Within AM05, FePd₃Cu₃Al (P4̄m2, No. 115) is found to have a magnetic moment of 0.46 Bohr magnetons per atom.

Within DFT-PBEsol, CdZnS2 (P3m1) (P3m1 order with 12% unlike pairs) is found to have an energy relative to the P3m1 ordering with 25% unlike pairs of -0.095 meV/atom.